Crystal  Symmetry  Theory  Magnetic moment [Bohr magnetons per atom]
Bi4SnTe4  P-3m1, trigonal  DFT-HSE06  0.00
Ta2V3Fe  P6_3/mmc, hexagonal  DFT-r2SCAN  0.15